{"formula": "maricite-type sodium iron phosphate", "xc": "HSE06", "spin-alignment-induced bandgap narrowing in HSE06 [eV]": 0.00, "HSE06 band gap Eg for ferromagnetic ordering [eV]": 3.99}
{"formula": "NaOsB₂O₆", "sg": "P2₁, #4", "xc": "r²SCAN", "magnetic moment per atom [μB/atom]": 0.00}
{"formula": "K₃Rh₅Te₁₀", "sg": "C2/m, #12", "xc": "r²SCAN", "magnetic moment per atom [μB/atom]": 0.00}
{"formula": "PrAu₅Zn", "sg": "P4₂/mmc, #131", "xc": "r²SCAN", "density [g/cc]": 14.57, "total DOS at the Fermi energy [per eV per atom]": 0.362}
{"formula": "BaIn2Bi2", "sg": "P63/mmc", "xc": "r²SCAN", "mean atomic volume [Å³ per atom]": 38.2}
{"formula": "CsNaHfF₆", "sg": "Amm2, #38", "xc": "HSE06", "theoretical bandgap energy [eV]": 7.36}
{"formula": "BaZnSbP", "sg": "P4/nmm, #129", "xc": "r²SCAN", "enthalpy of formation [eV/atom]": -0.82}
{"formula": "VIrBe", "sg": "Pnma, #62", "xc": "r²SCAN", "density [g/cc]": 11.91, "signed distance to the hull of all other phases (positive above) [meV per atom]": 79, "atomisation energy per atom [eV/atom]": 5.72, "total DOS at the Fermi energy [per eV per atom]": 0.55}